formula & system & method & remark & result \\
\hline
defect complex of an oxygen vacancy and an added nitrogen atom near the a-SiO$_2$/a-InGaZnO$_4$ heterointerface & a-SiO$_2$ side of interface 1, d = 0.3 Å & HSE06 hybrid DFT & one site in one model; this method missed its lab check & a$_{iso}$ (17O, atom with the most spin, q = +2) -44.9 MHz \\
aqueous cleavage of the Si-O bond of SiH2(OH)-OSiH3 (a cluster model of hydrogen silsesquioxane) by acid hydrolysis with H3O⁺ & associative attack at 1 molar etchant, with 3 more water molecules included explicitly & ωB97M-V/SMD//B3LYP-D4 & this method missed its lab check; the change with temperature is unreliable; probably too high, as the hydronium must stay beside the bond & overall free-energy barrier ΔG‡ (80 °C, largest climb from the reactants or any earlier minimum) 89.8 kJ mol⁻¹; log₁₀(k$_{TST}$/s⁻¹) per bond (80 °C, [etchant] = 1 M) -0.4; overall free-energy barrier ΔG‡ (160 °C, largest climb from the reactants or any earlier minimum) 105.5 kJ mol⁻¹; log₁₀(k$_{TST}$/s⁻¹) per bond (160 °C, [etchant] = 1 M) 0.2 \\
Ti(NMe2)4 adsorbed on bare Si(100), with buckled dimers (p(2×2)) & associative (non-dissociative) adsorption at 0.85 nm⁻² & r2SCAN+rVV10 & this method missed its lab check; partly dissociated, with a bond stretched by over 18% & E$_{ads}$ (negative for stable adsorption) -3.58 eV \\
non-crystalline InGaZnO$_4$ carrying 6.9 OH per nm² of surface & Al atom (in CH4AlO; bonded to O and C, and to 2 O of the surface) of the adsorbed product of the step O-AlMe2* + H2O → O-AlMe(OH)* + CH4 (earlier: AlMe3 monomer binds at O-H and loses Me as CH4), adsorbate coverage of 0.86 per nm² & PBEsol ΔSCF on r2SCAN+rVV10 geometries & its lab check passed, but had no case like this; one small patch, and a learned potential made the glass; the surface is metastable, as it has a lower form; its calibration, in a metal, may not carry over; the product may have lower forms & Al 2p3/2 binding energy (referenced to the vacuum level of the adsorbate-free surface, calibrated to one measured line) 77.77 eV \\
freestanding ZnO thin film with (110) surfaces and 16 cation layers derived from the Fm-3m rocksalt structure & zero adsorbate coverage & r2SCAN+rVV10 & not checked against measurements & surface energy (mean of both faces) 2.02 J/m^2; total energy minus that of bulk wurtzite (B4, P63mc) 349.9 meV per cation; energy of the crystal that it was cut from relative to the bulk wurtzite (P63mc) phase 148.0 meV per cation; absolute value of the vacuum-level discontinuity across the film 0.00 eV \\
W on Ga's site near the interface of amorphous Al2O3 on amorphous InGa3Zn2O8 & 6.3 Å into the amorphous InGa3Zn2O8 from interface 1 & HISS & one site in one model; shallow levels aren't counted; includes a wider rearrangement of the stack & preferred charge state for a Fermi level at the valence band top of amorphous InGa$_3$Zn$_2$O$_8$ 3 e; stable charge state with the Fermi level at the conduction band minimum of a-InGa$_3$Zn$_2$O$_8$ 1 e \\
aqueous equilibrium [Sn(H2O)6]⁴⁺ + Cl⁻ ⇌ [SnCl(H2O)5]³⁺ + H2O & - & DLPNO-CCSD(T)/CBS//B3LYP-D4 plus ωB97M-V/SMD solvation with no outer waters & the same calculation in ωB97M-V/SMD missed its lab check; the method's mean absolute error on like measurements is 9.5 log units & log₁₀ K$_{bind}$ (25 °C) 23.7 \\
a Se vacancy with added F near the interface of amorphous HfO2 on monolayer WSe2 & 1.6 Å into the monolayer WSe2 from interface 1 & HISS & one site in one model; includes a wider rearrangement of the stack; its depth differs with its charge; not checked against measurements & E$_{bind}$ of F (isolated-atom reference, positive = stable against loss of the atom), same charge -1 with and without the atom 5.28 eV; E$_{bind}$ of F (isolated-atom reference, positive = stable against loss of the atom), same charge -2 with and without the atom 5.85 eV; binding energy (positive if bound) relative to a free F atom (Fermi level at mid-gap of monolayer WSe2) 5.15 eV; binding energy (positive if bound) relative to a free F atom (Fermi level at the CBM of monolayer WSe2) 5.85 eV \\
dried amorphous SiO2, with strained, exposed Si and 1.4 free OH per nm² & F atom (bonded to Si of the surface; one of 2 alike) of reacted ClF3 (split into ClFO (with O from the slab, with no bond to the surface) and 2 × F (on Si)), coverage 0.69 per nm² & r2SCAN on r2SCAN+rVV10 geometries & one small patch, and a learned potential made the glass; the surface is metastable, as it has a lower form; other products may be lower & ground-state QTAIM charge of F -0.84 e; Bader charge of F with the core hole (hole charge included) 0.00 e; screening electrons gained by the adsorbate with the core hole (Bader count, which overstates charge transfer) 0.13; peak-to-peak variation of the initial-state fluorine 1s shift among like atoms 0.06 eV \\
reaction TiCpCl3* → TiCpCl2* + Cl* on Si-terminated TiSi(210) (axes b < c < a) & - & RPBE//rev-vdW-DF2 & this method puts whole depositions too far uphill & reaction energy with each species adsorbed separately -0.53 eV \\
HCOOH(ads) on Co(0001) & - & detailed balance with unit sticking on r2SCAN+rVV10//rev-vdW-DF2 & the same calculation in rev-vdW-DF2 missed its lab check on binding energies & lg(k$_{des}$/s⁻¹) at T = 200 °C 8.3; lg(k$_{des}$/s⁻¹) at T = 300 °C 9.6; lg(k$_{des}$/s⁻¹) at T = 400 °C 10.6 \\
nitrided SiO2 on Si(001) & Si atom (bonded to 4 O at 1.60 to 1.63 Å; bonded to the added O; 2.2 Å into the amorphous SiO2 from the interface) at an N dangling bond (backed by two Si) with O in place of the N (charge 0; 1.9 Å into the amorphous SiO2 from the interface) in a stack & PBEsol ΔSCF on HSE06 geometries & atoms' shifts narrowly missed their lab check; one small model of the interface; the frozen core made Si's shifts 12% too large in test molecules; includes this model's interface dipole & ΔE$_B$(Si 2p) referenced to the mean E$_B$ inside the Si without the defect 3.58 eV; ΔE$_{init}$(Si 2p) relative to the mean binding energy inside the defect-free Si 1.55 eV; final-state relaxation part of the Si 2p chemical shift vs. the average line inside defect-free silicon 2.03 eV \\